Formula; Space group; System; Theory; Remark; Result
α-Al2O3; R-3c; Au in an interstitial position, total spin moment of 1 μB in the +2 charge state and 0 μB in the +1 charge state; HSE06 + one-dimensional multiphonon theory; "the same atoms are lower as another defect; it has rearranged away from the named sites; from an extrapolated curve; such values missed their lab check badly, and real capture can be far faster"; "direct multiphonon-emission cross section for valence-band hole capture at 300 K, q = +1 1.4e-23 cm²; direct multiphonon-emission cross section for valence-band hole capture at 450 K, q = +1 1.2e-22 cm²; hole capture coefficient Cp at 300 K by direct multiphonon capture, initial charge state +1 1.1e-16 cm³/s; apparent activation energy Eσ for hole capture at charge +1, from the cross-section near 300 K 0.13 eV"
wurtzite GaN; P63mc; N on Ga's site, net spin 1 μB at charge +1 and 0 μB at charge 0; r2SCAN + one-dimensional multiphonon theory with HSE06 coupling; "other routes probably dominate; depends on where the coupling is taken; such values missed their lab check badly, and real capture can be far faster"; electron capture cross section by direct multiphonon emission at 300 K for the defect in charge state +1 6.9e-17 cm²
beta-Si3N4; -; vacancy on the N sublattice, at the N site with 3 Si neighbors (average distance 1.73 Å), spin moment 0 μB in the +3 charge state and 1 μB in the +2 charge state; DD-r2SCAN + one-dimensional multiphonon theory with HSE06 coupling; "one charge is never the lowest (negative U); the repulsion is overstated; such values missed their lab check badly, and real capture can be far faster"; direct multiphonon-emission cross section for valence-band hole capture at 300 K, q = +2 2.1e-24 cm²
quartz (SiO2); P3221; substitutional Be impurity at the Si site, total spin moment of 1 μB in the +1 charge state and 0 μB in the 0 charge state; r2SCAN + one-dimensional multiphonon theory with HSE06 coupling; "the same atoms are lower as another defect; the spin is unsure; from an extrapolated curve; such values missed their lab check badly, and real capture can be far faster"; direct multiphonon-emission cross section for valence-band hole capture at 300 K, q = 0 2.8e-17 cm²
4H-SiC; -; substitutional Os impurity at the Si site, Si k-site, spin moment 1 μB at q = +1, 0 μB at q = 0, not the ground-state structure at q = 0 but a metastable one; HSE06 + one-dimensional multiphonon theory; "from an extrapolated curve; other routes probably dominate; such values missed their lab check badly, and real capture can be far faster"; "direct multiphonon-emission cross section for valence-band hole capture at 300 K, q = 0 2.9e-20 cm²; direct multiphonon-emission cross section for valence-band hole capture at 150 K, q = 0 2.9e-20 cm²; direct multiphonon-emission cross section for valence-band hole capture at 450 K, q = 0 4.3e-20 cm²; hole capture coefficient Cp at 300 K by direct multiphonon capture, initial charge state 0 2.6e-13 cm³/s; apparent activation energy Eσ for hole capture at charge 0, from the cross-section near 300 K 0.01 eV"
monoclinic HfO2; -; vacancy on the O sublattice, O site surrounded by 3 Hf atoms averaging 2.08 Å away, m_tot(q = +1) = 1 μB, m_tot(q = 0) = 0 μB, q = 0 not in its ground-state configuration; DD-r2SCAN + one-dimensional multiphonon theory with HSE06 coupling; "other routes probably dominate; such values missed their lab check badly, and real capture can be far faster"; electron capture cross section by direct multiphonon emission at 300 K for the defect in charge state +1 1.8e-18 cm²
Si; -; In-Au pair (In_{Si}–Au_{Si}), total spin moment of 2 μB in the 0 charge state and 1 μB in the -1 charge state; DD-r2SCAN + one-dimensional multiphonon theory with HSE06 coupling; "the spin is unsure; from an extrapolated curve; other routes probably dominate; such values missed their lab check badly, and real capture can be far faster"; electron capture cross section by direct multiphonon emission at 300 K for the defect in charge state 0 3.5e-20 cm²
ZrHfO4; Pc; substitutional Co impurity at the Hf site, total spin moment of 3 μB in the -2 charge state and 2 μB in the -3 charge state; HSE06 + one-dimensional multiphonon theory; "other routes probably dominate; such values missed their lab check badly, and real capture can be far faster"; "electron capture cross section by direct multiphonon emission at 300 K for the defect in charge state -2 8.7e-24 cm²; electron capture cross section by direct multiphonon emission at 450 K for the defect in charge state -2 2.9e-22 cm²; direct multiphonon rate coefficient for electron capture at T = 300 K into the defect with initial charge q = -2 7.6e-17 cm³/s; Eσ for electron capture near 300 K, initial charge state q = -2 0.26 eV"
ZnGaInO4; P2/m; N in an interstitial position, ordered-cation model, N↑ − N↓ equivalent to 1 μB at q = +2 and 2 μB at q = +1, q = +2 not in its lowest-energy configuration but a metastable one; HISS + one-dimensional multiphonon theory with HSE06 coupling; "one charge is never the lowest (negative U); the carrier changes its orbital on the way; from an extrapolated curve; other routes probably dominate; such values missed their lab check badly, and real capture can be far faster"; direct multiphonon-emission cross section for valence-band hole capture at 300 K, q = +1 1.5e-21 cm²
β-Ga2O3; -; substitutional Hg impurity at the Ga site, at the Ga site with 6 O neighbors (average distance 2.00 Å), spin moment 2 μB in the +1 charge state and 1 μB in the 0 charge state; r2SCAN + one-dimensional multiphonon theory with HSE06 coupling; "the host also self-traps holes; from an extrapolated curve; depends on where the coupling is taken; such values missed their lab check badly, and real capture can be far faster"; direct multiphonon-emission cross section for valence-band hole capture at 300 K, q = 0 3.8e-15 cm²